HSE06 run on triclinic Li2Fe3F8 (No. 2) finished: birefringence at 193 nm from the HSE06 band structure = 0.020, HSE06 refractive index at 193 nm = 1.62